| formula | space group | functional | calculated energy gap [eV] |
|---|---|---|---|
| trigonal KAg2SbS4 | P3221, #154 | DD-RSH-CAM with spin-orbit coupling | 2.3 |